{"formula": "Bi₂CaO₉P₂", "sg": "Pnma", "xc": "r2SCAN with spin–orbit coupling", "Eg (r2SCAN+SOC) [eV]": 2.58}
{"formula": "Li2Ba2CeS5", "sg": "C2/m", "xc": "r2SCAN with spin–orbit coupling", "Eg (r2SCAN+SOC) [eV]": 1.04}
{"formula": "C12H8N4O9", "sg": "P-1", "xc": "r2SCAN with spin–orbit coupling", "Eg (r2SCAN+SOC) [eV]": 2.44}
{"formula": "Cd₃P₃Y", "sg": "P6₃/mmc", "xc": "r2SCAN with spin–orbit coupling", "Eg (r2SCAN+SOC) [eV]": 0.87}